First-principles data

Ca$_{2}$MnO$_{6}$W in R3, rhombohedral was studied in r²SCAN+U, where its 11 component of the elastic stiffness tensor in Voigt notation equals 245 GPa, its 12 component of the elastic stiffness tensor in Voigt notation equals 120 GPa, its 13 component of the elastic stiffness tensor in Voigt notation equals 75.7 GPa, its 33 component of the elastic stiffness tensor in Voigt notation equals 144 GPa, its 44 component of the elastic stiffness tensor in Voigt notation equals 52.3 GPa and its 14 component of the elastic stiffness tensor in Voigt notation equals 9.3 GPa.
yttrium borate (YBO$_{3}$) in P$\bar{1}$, triclinic was studied in DFT-r2SCAN, where its 45 component of the elastic stiffness tensor in Voigt notation equals 1.4 GPa, its 46 component of the elastic stiffness tensor in Voigt notation equals -4.2 GPa and its 56 component of the elastic stiffness tensor in Voigt notation equals -6.8 GPa.
Within r²SCAN+U, BaCo2Sn2O7 in C2/m is found to have a 46 component of the elastic stiffness tensor in Voigt notation of -3.4 GPa.
Within DFT-r2SCAN, Au$_{2}$Y$_{2}$Zn$_{15}$ in R$\bar{3}$m, rhombohedral is found to have a 11 component of the elastic stiffness tensor in Voigt notation of 174 GPa, a 12 component of the elastic stiffness tensor in Voigt notation of 68.2 GPa, a 13 component of the elastic stiffness tensor in Voigt notation of 60.4 GPa, a 33 component of the elastic stiffness tensor in Voigt notation of 177 GPa, a 44 component of the elastic stiffness tensor in Voigt notation of 39.3 GPa and a 14 component of the elastic stiffness tensor in Voigt notation of -4.2 GPa.